Simulation summary

## Ti₅CO₂N₂ in R3̄m
r2SCAN results
electrons per atom (filled shells, Ti 3d): 2.6
band centre from the Fermi level (filled shells, Ti 3d): -3.72 eV
electrons per atom (filled shells, C 2p): 3.4
band centre from the Fermi level (filled shells, C 2p): -4.19 eV
electrons per atom (filled shells, O 2p): 5.0
band centre from the Fermi level (filled shells, O 2p): -7.09 eV

## cubic Laves phase HfFe₂
r2SCAN results
electrons per atom (filled shells, Hf 5d): 3.2
band centre from the Fermi level (filled shells, Hf 5d): -2.40 eV
electrons per atom (filled shells, Fe 3d): 6.7
band centre from the Fermi level (filled shells, Fe 3d): -2.52 eV

## YRhIr in Imma
r2SCAN results
electrons per atom (filled shells, Y 4d): 2.1
band centre from the Fermi level (filled shells, Y 4d): -2.79 eV
electrons per atom (filled shells, Rh 4d): 8.3
band centre from the Fermi level (filled shells, Rh 4d): -2.70 eV
electrons per atom (filled shells, Ir 5d): 8.0
band centre from the Fermi level (filled shells, Ir 5d): -2.94 eV

## CaLa₂YS₄ (calcium lanthanum yttrium sulfide) in P2/m
r2SCAN results
electrons per atom (filled shells, La 5d): 2.2
electrons per atom (filled shells, La 4f): 0.2
band centre from the Fermi level (filled shells, La 4f): -2.72 eV
electrons per atom (filled shells, Y 4d): 2.0
electrons per atom (filled shells, S 3p): 4.7
band centre from the Fermi level (filled shells, S 3p): -4.80 eV

## YNiIrGe2 in I-4m2
r2SCAN results
electrons per atom (filled shells, Y 4d): 2.1
band centre from the Fermi level (filled shells, Y 4d): -2.92 eV
electrons per atom (filled shells, Ni 3d): 8.8
band centre from the Fermi level (filled shells, Ni 3d): -2.39 eV
electrons per atom (filled shells, Ir 5d): 8.1
band centre from the Fermi level (filled shells, Ir 5d): -3.41 eV

## Ba₃Zn₂Ge₄ (barium zinc germanide) in C2/m
r2SCAN results
electrons per atom (filled shells, Ba 5p): 6.0
band centre from the Fermi level (filled shells, Ba 5p): -13.84 eV
electrons per atom (filled shells, Zn 3d): 10
band centre from the Fermi level (filled shells, Zn 3d): -7.63 eV
electrons per atom (filled shells, Ge 4s): 1.6
band centre from the Fermi level (filled shells, Ge 4s): -8.50 eV

## FrGa(SeO4)2 in C2/m
r2SCAN results
electrons per atom (filled shells, O 2p): 4.9
band centre from the valence band top (filled shells, O 2p): -2.20 eV

## Ba-Sr-Rh-Au compound Ba₆Sr₂RhAu in Fm3̄m
r2SCAN results
electrons per atom (filled shells, Ba 5p): 6.0
band centre from the Fermi level (filled shells, Ba 5p): -14.29 eV
electrons per atom (filled shells, Rh 4d): 9.1
band centre from the Fermi level (filled shells, Rh 4d): -1.83 eV
electrons per atom (filled shells, Au 5d): 9.9
band centre from the Fermi level (filled shells, Au 5d): -4.70 eV

## C₁₄H₁₄CdCl₂N₂O₄ in P1̄
r2SCAN+rVV10 results
electrons per atom (filled shells, N 2p): 4.1
band centre from the valence band top (filled shells, N 2p): -5.98 eV
electrons per atom (filled shells, H 1s): 0.6
band centre from the valence band top (filled shells, H 1s): -6.42 eV
electrons per atom (filled shells, Cd 4d): 10
band centre from the valence band top (filled shells, Cd 4d): -7.40 eV

## CdFeI₄ (cadmium iron iodide) in I4̄
r2SCAN+U+rVV10 results
electrons per atom (filled shells, Cd 4d): 10
band centre from the valence band top (filled shells, Cd 4d): -7.81 eV
electrons per atom (filled shells, Fe 3d): 6.3
band centre from the valence band top (filled shells, Fe 3d): -3.93 eV
electrons per atom (filled shells, I 5p): 5.5
band centre from the valence band top (filled shells, I 5p): -1.54 eV

## PdPt₄B (palladium platinum boride) in C2/c
r2SCAN results
electrons per atom (filled shells, Pd 4d): 9.3
band centre from the Fermi level (filled shells, Pd 4d): -2.42 eV
electrons per atom (filled shells, Pt 5d): 8.9
band centre from the Fermi level (filled shells, Pt 5d): -3.41 eV
electrons per atom (filled shells, B 2p): 2.4
band centre from the Fermi level (filled shells, B 2p): -5.66 eV

## Ni-Rh-Cu-Ga compound NiRh₄CuGa₂ in P4/mmm
r2SCAN results
electrons per atom (filled shells, Ni 3d): 8.6
band centre from the Fermi level (filled shells, Ni 3d): -2.43 eV
electrons per atom (filled shells, Rh 4d): 8.4
band centre from the Fermi level (filled shells, Rh 4d): -2.54 eV
electrons per atom (filled shells, Cu 3d): 9.7
band centre from the Fermi level (filled shells, Cu 3d): -2.41 eV